Computed values

When V2Te3 in R-3c is calculated with r2SCAN, the Bader partial charge averaged over V sites is 1.12 e and the Bader partial charge averaged over Te sites is -0.75 e.
We ran r2SCAN+U on Li3Ti3VO8 in C2/m and found that its mean atomic volume is 9.9 Å³ per atom.